First-principles data

Formula & Case & Functional & Remark & Lowest-lying phonon scattering resonance frequency, phase-shift derived, sharp or broad [THz] \\
\hline
wurtzite AlN & P_{i}, charge state +5 & r2SCAN + T-matrix & not checked against measurements; the defect's scattering is probably a little low; a charged defect's resonance can depend on the cell's size; its structure depends on the supercell's size & 5.2 \\